DFT results

magnesium germanium nitride (R3m), +1% uniaxial strain along [0001] by PET-MAD-S 1.6 (machine-learned potential) -> V/N 12 A^3/atom
BaSn2Te4Tl2 (C2/m), +3% uniaxial strain along [010] by DFT-r2SCAN -> V/N 38 A^3/atom
AlAu2MgZn (P3m1) by DFT (LDA) -> V/N 17 A^3/atom
MgO2Zn (R3m) by DFT-r2SCAN -> V/N 12 A^3/atom